Computed values

We ran MS2 on CuAsO2 (space group No. 71) (at 4 gigapascals) (remark: doubtful: it includes the strain energy of another functional's geometry) and found that its enthalpy difference with respect to the P3m1 structure is -108.8 meV atom⁻¹.